We ran ωB97M-V/SMD//B3LYP-D4 on the second transition state for hydrolysis of the Si–N bond in the SiCN cluster model Si(NH₂)₃-NHSi(CH₃)₃ in water (3 further explicit waters, in pure water, associative path; at this point: H transfer) and found that its bond order (Wiberg) of the Si–N linkage to the departing fragment is 0.58, its IAO-derived charge of the silicon center is 1.73 e and its IAO charge q(N) of the leaving atom is -1.01 e.
We ran BEEF-vdW on rescaled rev-vdW-DF2 geometries on carbon in-diffusion at Ru(101̄0) (carbon at 1.4 atoms per nm², moving from its lowest energy minimum at depths up to 2.15 Å to its lowest at depths of 2.15 to 4.3 Å) and found that its overall activation energy (no ZPE) is 2.04 eV.
We ran r²SCAN+rVV10 on a Si substitutional on Se in alpha-As₂Se₃ (site 4e (2 × As, mean bond length 2.43 Å)) and found that its silicon Bader net charge at a total defect charge of +2 is 1.40 e, its silicon Bader net charge at a total defect charge of +1 is 1.41 e, its silicon Bader net charge at a total defect charge of 0 is 0.62 e, its silicon Bader net charge at a total defect charge of -1 is 0.73 e and its silicon Bader net charge at a total defect charge of -2 is 0.62 e.
We ran HSE06 on interstitial hydrogen near the interface between SiO₂ and Si(110) (0.2 Å on the Si side of interface 1, coordinated by 1 Si at charge +1 and by 1 Si at charge -1) (remark: one site in one model; its depth differs with its charge; this method missed its lab check) and found that its effective U for charge state 0 is -0.79 eV.
We ran RPBE ΔSCF on r²SCAN+rVV10 geometries on a C atom (in C2H6N; bonded to 3 H and N; C-N 1.47 Å) of reacted Ta(NMe2)5 (split into C8H24N4Ta (on Mo and O) and C2H6N (on Mo)) on Mo(110), with half a layer of O in threefold hollows (2×1) (coverage 0.89 per nm²) (remark: not checked against measurements; other products may be lower) and found that its C 1s binding energy shift relative to C bonded to 3 H and N in gas-phase Ta(NMe2)5, with the work function of the adsorbate-free surface added is -0.36 eV.
When gaseous Sc(OMe) (name: methoxoscandium) is calculated with ωB97M-V//ωB97X-D3(BJ), the ground-state multiplicity is 1.
We ran DD-r²SCAN on an As substitutional on Hf in monoclinic HfO₂ (P2₁/c) (most stable geometry for each charge state) (remark: not checked against measurements) and found that its minimum eigenvalue of the elastic dipole tensor P(q = -1), electron chemical potential at the VBM (positive for a defect that expands the host) is 3.9 eV, its P_2 (principal elastic dipole components ordered P_1 ≤ P_2 ≤ P_3, positive = expansive), q = -1, E_F = E_VBM is 8.6 eV and its highest principal component of the elastic dipole tensor, P_max (charge state -1, Fermi level at the valence band maximum, positive for expansion of the host) is 13.1 eV.
When the reactant complex for gas-phase abstraction from TaF₅ by atomic hydrogen to give TaF₄ and HF (doublet state) is calculated with ωB97X-D3(BJ), the Ta-F bond length (bond that breaks during the reaction) is 1.85 Å, the bond order (Mayer) of the Ta–F bond broken on going from reactants to products is 1.07, the hydrogen–fluorine distance for the bond that the reaction forms is 3.46 Å and the Mayer bond order of the H–F bond formed in the reaction is 0.00.
We ran scalar-relativistic r²SCAN on a two-atom system of uncharged Si and La in free space (lowest state identified, spin-unrestricted SCF) and found that its spin-squared expectation value ⟨S²⟩ at 2 Å is 0.76 and its spin-squared expectation value ⟨S²⟩ at 2.2 Å is 0.76.
We ran r²SCAN+rVV10//rev-vdW-DF2 on Al(N(CH3)2)(C2H5)2 adsorbed on Al-terminated Al3Ti(110) (remark: the same calculation in rev-vdW-DF2 missed its lab check; some starts fell apart, so it may be short-lived) and found that its adsorption energy (negative values indicate binding) is -1.98 eV and its formation energy (reference phases: Al(s), CH₄(g), NH₃(g), H₂(g)) is 3.07 eV.
We ran r²SCAN+rVV10 on Al,Ge-codoped m-HfO₂ (P21/c), 12.5% Al and 6.25% Ge per cation site, compensating V_O on 3.12% of O sites (zero pressure, one Hf₂₆Al₄Ge₂O₆₂ SQS) and found that its average AIM (Bader) charge of Al is 2.59 e, its average AIM (Bader) charge of Hf is 2.72 e, its average AIM (Bader) charge of Ge is 2.51 e and its average AIM (Bader) charge of O is -1.39 e.
When gaseous Ru(MeCp)(dmpd)⁺ (doublet, cation of: (2,4-dimethylpentadienyl)(methylcyclopentadienyl)ruthenium) is calculated with ωB97X-D3(BJ), the energy of zero-point vibrations is 7.532 eV.
We ran r²SCAN ΔSCF on a Hf atom (bonded to 7 O at 2.07 to 2.36 Å; 2.9 Å from the defect's centre; 2.7 Å into the amorphous HfO2 from the electrode's outer plane) at O on N's site (in the electrode's outer plane) in a stack of TiN(001)/a-HfO₂/TiN(001) MIM structure with 5.2 added oxygen atoms per nm² (remark: atoms' shifts narrowly missed their lab check; one small model of the interface; the stack has a lower, rebuilt form; the shift's zero is unsure by a few tenths of an eV; the frozen core made Hf's shifts 21% too large in test molecules) and found that its Hf 4f XPS chemical shift from the mean binding energy 3–5.5 Å from the metal electrode in defect-free amorphous HfO₂ is 0.30 eV.
When O atom loss from gaseous RuO₂Cl₂ to form RuOCl₂ is calculated with r²SCAN-D4//ωB97X-D3(BJ) (remark: not checked against measurements; a ground state's spin is unsure), the dissociation energy at 0 K is 4.24 eV.
When magnesium- and zirconium-codoped wurtzite AlN, with 16.7% and 16.7% of cation sites occupied, respectively ((0001) film, ε_xx = ε_yy = -2%, single SQS cell (Al₃₂Mg₈Zr₈N₄₈)) is calculated with r2SCAN (remark: the same calculation in r2SCAN+rVV10 missed its lab check), the ion-clamped dielectric constant perpendicular to c is 4.90 and the out-of-plane optical dielectric constant (parallel to c) is 5.11.
When dissociative ionization of gas-phase HfCl(NH₂) by electron impact to give Hf(NH₂)⁺ + Cl + 2e⁻ is calculated with ωB97M-V//ωB97X-D3(BJ) (remark: not checked against measurements; the spin-orbit correction may lower a closed shell slightly too much; spin-contaminated), the 0 K thermochemical threshold energy is 11.46 eV.